{"compound": "amorphous In2O3", "system": "Nb on In's site, mean over sites, Fermi level at the valence band's top, against bcc Nb and tetragonal In", "method": "r2SCAN meta-GGA", "remark": "the same calculation in HSE06 failed its lab check; a learned potential made the glass", "E_form for charge state +2 [eV]": -6.50}
{"compound": "a-O60Y40", "system": "O interstitial (O_i), avg. over sites, EF = 0 at the VBM, O2 molecule reference", "method": "HSE06 hybrid DFT", "remark": "this method failed its lab check; a learned potential made the glass; the carrier often lies away from the defect", "E_form for charge state +1 [eV]": -0.86}